compound & functional & remark & result \\
\hline
junction between Si1−xGex (x = 0.125) and Si on a (001) Si substrate & HSE06+SOC & - & electron barrier from the first layer into the second -0.0322 eV; hole barrier from the first layer into the second 0.132 eV; calculated first layer's gap 1.02 eV; calculated second layer's gap 1.12 eV \\
I41md NbAs(101)/F-43m GaSb(110) contact & r2SCAN+rVV10 with HSE06 band edges & this method failed a lab check: a barrier's change between two metals on one substrate & electron barrier 0.197 eV; hole barrier 0.418 eV \\